First-principles data

When an orthorhombic FeAl6(100)/cubic RuTe2(110) Schottky contact is calculated with r²SCAN+rVV10 with HSE06 band edges (remark: this method failed a lab check: a barrier's change between two metals on one substrate), the n-type Schottky barrier height is -0.0608 eV and the p-type Schottky barrier height is 0.762 eV.